Q: What does DFT (r2SCAN) give for Cs2CdGeS4 in I-4, no. 82?
A: The hole mass (harmonic mean over directions) is 1.758 m_e.

Task: estimate the DFT (r2SCAN) result for the neutral Mg vacancy (7-fold site) in Mg4PdAg2 in R-3m, no. 166 (28-atom supercell, elemental reference states).
Answer: formation energy 1.74 eV

Task: estimate the GAM result for Y substituting for Ca in CaAgGe2 in Pnma (1 in 8).
Answer: density of states within about 0.4 eV of the Fermi level 0.292 states/eV per atom

Q: What does DFT (r2SCAN) give for the (010) surface of Pt7Cu5 in C2/m (4.0 Å film)?
A: The mean distance to the nearest neighbour is 2.539 Å, the distance between the film's outermost nuclei is 2.568 Å and the shortest distance between two atoms is 2.407 Å.

Task: estimate the BEEF-vdW result for CoSn4 in I41/acd (remark: doubtful: it includes the strain energy of another functional's geometry).
Answer: formation energy 0.02 eV per atom

Q: What does DFT-PBEsol give for a neutral Al-on-Pt antisite in Ti2PtNiAl2 in P-6m2, no. 187 (36-atom supercell, elemental reference states) (remark: doubtful)?
A: The formation energy is 1.93 eV.

Q: What does rev-vdW-DF2 give for ZrNbCN in P3m1, no. 156?
A: The density of states within about 0.4 eV of the Fermi level is 0.232 states/eV per atom.

Task: estimate the r2SCAN+SOC result for the (11-20) surface of La5NS4 in R-3m (7.9 Å film) (remark: doubtful: it includes the strain energy of another functional's geometry).
Answer: surface energy 1.07 J/m²